Calculated properties

ZnO (P63mc) with Be on 2.78% of the Zn sites (1.2×10²¹ cm⁻³), periodic array of neutral dopants, at the undoped r2SCAN lattice, no spin-orbit coupling / TASK on r2SCAN geometries (remark: not checked against measurements) / calculated undoped host band gap 2.069 eV / calculated occupied–unoccupied gap of the doped cell on the sampled k-grid 2.128 eV
Pb-doped Ge (Fd-3m, 6.8×10²⁰ cm⁻³, 1.56 at.% substitutional Pb), neutral dopants in a periodic supercell, undoped r2SCAN lattice parameters, without SOC, CBM taken at L / HSE06 on r2SCAN geometries (remark: not checked against measurements; the band edge that is followed isn't the host's outermost in this method) / calculated undoped host band gap 0.734 eV
GaN:Zn (P6_3mc, N_Zn = 9.2×10²⁰ cm⁻³, substitutional on 2.08% of the Ga sublattice), neutral dopants in a periodic supercell, undoped r2SCAN lattice parameters, without SOC / r2SCAN meta-GGA (remark: not checked against measurements) / calculated undoped host band gap 2.326 eV
Sn-substituted Ge (Fd-3m, dopant site fraction 3.12%, dopant density 1.4×10²¹ cm⁻³), neutral dopants in a periodic supercell, undoped r2SCAN lattice parameters, without SOC, CBM taken at L / TASK on r2SCAN geometries (remark: not checked against measurements; the band edge that is followed isn't the host's outermost in this method) / calculated undoped host band gap 0.785 eV
GaAs (F-43m) with B on 6.25% of the Ga sites (1.4×10²¹ cm⁻³), periodic array of neutral dopants, at the undoped r2SCAN lattice, no spin-orbit coupling / LAK on r2SCAN geometries (remark: not checked against measurements) / calculated undoped host band gap 1.404 eV / calculated occupied–unoccupied gap of the doped cell on the sampled k-grid 1.223 eV
InGaZnO4 (R3m) with Ta on 6.25% of the In sites (7.7×10²⁰ cm⁻³), crystal with Ga and Zn in separate layers, periodic array of neutral dopants, at the undoped r2SCAN lattice, no spin-orbit coupling / TASK on r2SCAN geometries (remark: not checked against measurements) / calculated undoped host band gap 2.672 eV
GaN (P63mc) with Ge on 2.78% of the Ga sites (1.2×10²¹ cm⁻³), periodic array of neutral dopants, at the undoped r2SCAN lattice, no spin-orbit coupling / r2SCAN meta-GGA (remark: not checked against measurements) / calculated undoped host band gap 2.327 eV
GaAs:C (F-43m, N_C = 6.9×10²⁰ cm⁻³, 3.12% of Ga sites), neutral dopants in a periodic supercell, undoped r2SCAN lattice parameters, without SOC / HSE06 on r2SCAN geometries (remark: not checked against measurements) / calculated undoped host band gap 1.304 eV
R3m-structured InGaZnO₄ with 7.7×10²⁰ Ti atoms per cubic centimeter in place of 6.25% of its In atoms, crystalline, separate Ga and Zn layers, periodic dopants (q = 0), undoped r2SCAN cell, w/o SOC / LAK on r2SCAN geometries (remark: not checked against measurements) / calculated undoped host band gap 1.978 eV
SiGe:In (F-43m, N_In = 8.7×10²⁰ cm⁻³, 3.7% of Ge sites), long-range-ordered alloy, regularly spaced neutral dopants, constrained to the pristine r2SCAN cell, no SO coupling / LAK on r2SCAN geometries (remark: not checked against measurements) / calculated undoped host band gap 1.111 eV
InAs:C (F-43m, N_C = 5.6×10²⁰ cm⁻³, 3.12% of As sites), ordered doping with neutral centers, lattice parameters constrained to undoped r2SCAN+rVV10 values, excluding spin-orbit coupling / LAK on r2SCAN geometries (remark: not checked against measurements) / calculated undoped host band gap 0.593 eV
Ge-doped β-Ga₂O₃ (C2/m, 8.33% of Ga sites substituted, 3.2×10²¹ cm⁻³), neutral dopant in a periodic supercell, site coordinated by 4 O, undoped r2SCAN lattice parameters, Cs site symmetry, without SOC / TASK on r2SCAN geometries (remark: not checked against measurements) / calculated undoped host band gap 4.060 eV
Sn-doped Ge (Fd-3m, 6.8×10²⁰ cm⁻³, 1.56 at.% substitutional Sn), neutral dopants in a periodic supercell, undoped r2SCAN lattice parameters, without SOC, CBM taken at L / HSE06 on r2SCAN geometries (remark: not checked against measurements; the band edge that is followed isn't the host's outermost in this method) / calculated undoped host band gap 0.734 eV
Si₃Ge in the P-4m2 structure with 4.17% N occupancy of the Si sublattice (1.5×10²¹ cm⁻³), ordered alloy, periodic array of neutral dopants, site beside 4 Si, at the undoped r2SCAN lattice, site symmetry m, no spin-orbit coupling / r2SCAN meta-GGA (remark: not checked against measurements) / calculated undoped host band gap 0.553 eV
InAs:Si (F-43m, N_Si = 6.6×10²⁰ cm⁻³, 3.7% of As sites), ordered doping with neutral centers, lattice parameters constrained to undoped r2SCAN+rVV10 values, excluding spin-orbit coupling / TASK on r2SCAN geometries (remark: not checked against measurements) / calculated undoped host band gap 0.654 eV
Ge-substituted 4H-SiC (P63mc, 2.08% of C atoms replaced, dopant density 1.0×10²¹ cm⁻³), dopants: neutral and periodic, site: quasi-cubic, neighbors: 4 Si, lattice: undoped r2SCAN, site symmetry: 3m, SOC: off / r2SCAN meta-GGA (remark: not checked against measurements) / calculated undoped host band gap 2.605 eV
GaAs:Te (F-43m, N_Te = 6.9×10²⁰ cm⁻³, 3.12% of As sites), neutral dopants in a periodic supercell, undoped r2SCAN lattice parameters, without SOC / LAK on r2SCAN geometries (remark: not checked against measurements) / calculated undoped host band gap 1.414 eV
InGaZnO₄:W (R3m, 25% substitution on the Zn site, [W] = 3.1×10²¹ cm⁻³), ordered uncharged dopants of point symmetry m, crystal with separate gallium and zinc layers, r2SCAN-optimized lattice of the undoped material, spin-orbit effects ignored / TASK on r2SCAN geometries (remark: not checked against measurements) / calculated undoped host band gap 2.669 eV
InGaZnO₄:Al (R3m, 25% substitution on the Zn site, [Al] = 3.1×10²¹ cm⁻³), crystalline, separate Ga and Zn layers, periodic dopants (q = 0), undoped r2SCAN cell, w/o SOC / LAK on r2SCAN geometries (remark: not checked against measurements) / calculated undoped host band gap 1.981 eV
Te-doped Ge (Fd-3m, 3.4×10²⁰ cm⁻³, 0.781 at.% substitutional Te), neutral dopants in a periodic supercell, undoped r2SCAN lattice parameters, without SOC, CBM taken at L / r2SCAN meta-GGA (remark: not checked against measurements; the band edge that is followed isn't the host's outermost in this method) / calculated undoped host band gap 0.448 eV
W-doped β-Ga₂O₃ (C2/m, 4.17% of Ga sites substituted, 1.6×10²¹ cm⁻³), neutral dopant in a periodic supercell, site coordinated by 6 O, undoped r2SCAN lattice parameters, Cs site symmetry, without SOC / LAK on r2SCAN geometries (remark: not checked against measurements) / calculated undoped host band gap 3.243 eV
Ge (Fd-3m) with B on 3.12% of the Ge sites (1.4×10²¹ cm⁻³), periodic array of neutral dopants, at the undoped r2SCAN lattice, no spin-orbit coupling, conduction band edge taken at L / HSE06 on r2SCAN geometries (remark: not checked against measurements; the band edge that is followed isn't the host's outermost in this method) / calculated undoped host band gap 0.733 eV
In₂O₃ (cubic, Ia-3) with a substitutional Cl content of 9.5×10²⁰/cm³ (2.08% of O lattice sites), neutral dopants in a periodic supercell, undoped r2SCAN lattice parameters, without SOC / TASK on r2SCAN geometries (remark: not checked against measurements) / calculated undoped host band gap 2.672 eV
2H-WSe₂ (P63/mmc) substitutionally doped with nitrogen to 6.7×10²⁰ cm⁻³ (2.08% of the selenium sites), layered bulk, neutral dopants in a periodic supercell, undoped r2SCAN+rVV10 lattice parameters, without SOC / r2SCAN on r2SCAN+rVV10 geometries (remark: not checked against measurements) / calculated undoped host band gap 1.136 eV
In2O3 (Ia-3) with Nb on 6.25% of the In sites (1.9×10²¹ cm⁻³), periodic array of neutral dopants, site beside 6 O, at the undoped r2SCAN lattice, site symmetry 2, no spin-orbit coupling / LAK on r2SCAN geometries (remark: not checked against measurements) / calculated undoped host band gap 1.915 eV
Sb-substituted beta-Ga₂O₃ (C2/m, Ga-site fraction 1.67%, dopant concentration 6.3×10²⁰ cm⁻³), neutral dopant in a periodic supercell, site coordinated by 6 O, undoped r2SCAN lattice parameters, Cs site symmetry, without SOC / r2SCAN meta-GGA (remark: not checked against measurements) / calculated undoped host band gap 2.964 eV
selenium-doped SnO₂ (space group P42/mnm) with 2.08% of the oxygen substituted (1.1×10²¹ dopant atoms/cm³), periodic array of neutral dopants, at the undoped r2SCAN lattice, site symmetry m, no spin-orbit coupling / TASK on r2SCAN geometries (remark: not checked against measurements) / calculated undoped host band gap 2.653 eV
InAs (F-43m) with Sn on 1.56% of the In sites (2.8×10²⁰ cm⁻³), periodic array of neutral dopants, at the undoped r2SCAN+rVV10 lattice, no spin-orbit coupling / LAK on r2SCAN geometries (remark: not checked against measurements) / calculated undoped host band gap 0.589 eV
N-substituted 3C-SiC (F-43m) at a doping level of 3.0×10²¹ atoms/cm³ (6.25% of Si lattice positions), neutral impurities periodically arranged on sites of 3m symmetry, undoped crystal's r2SCAN cell dimensions, no spin-orbit interaction / HSE06 on r2SCAN geometries (remark: not checked against measurements) / calculated undoped host band gap 2.223 eV / calculated occupied–unoccupied gap of the doped cell on the sampled k-grid 1.112 eV
Al-doped β-Ga₂O₃ (C2/m, 8.33% of Ga sites substituted, 3.2×10²¹ cm⁻³), neutral dopant in a periodic supercell, site coordinated by 6 O, undoped r2SCAN lattice parameters, Cs site symmetry, without SOC / HSE06 on r2SCAN geometries (remark: not checked against measurements) / calculated undoped host band gap 4.151 eV
Al-doped Si (Fd-3m, 3.9×10²⁰ cm⁻³, 0.781 at.% substitutional Al), neutral dopants in a periodic supercell, undoped r2SCAN lattice parameters, without SOC / TASK on r2SCAN geometries (remark: not checked against measurements) / calculated undoped host band gap 1.024 eV
2H-WS₂ (space group P63/mmc) doped with 2.3×10²¹ cm⁻³ tantalum occupying 12.5% of the tungsten sites, layered bulk, neutral dopants in a periodic supercell, undoped r2SCAN+rVV10 lattice parameters, without SOC / r2SCAN on r2SCAN+rVV10 geometries (remark: not checked against measurements) / calculated undoped host band gap 1.149 eV